First-principles data

According to r2SCAN+rVV10, a C atom (bonded to 2 H, N and C; C-N 1.47 Å, C-C 1.52 Å) of intact adsorbed SiH3(NEt2) on p(2×2)-O/Ir(111) (0.25 ML, fcc hollow) (adsorbed at a surface density of 0.98 × 10¹⁴ per cm²) (remark: at best metastable, as a reacted form is lower) has a d(C–H) of 1.09 Å and a height z (z = 0 at the top heavy atom of the adsorbate-free surface) of 3.3 Å.